Calculated properties

Calculations on monoclinic Cr2Se3S (space group Cm) with DFT-LDA (remark: doubtful) yield a calculated band gap of 0.4 eV.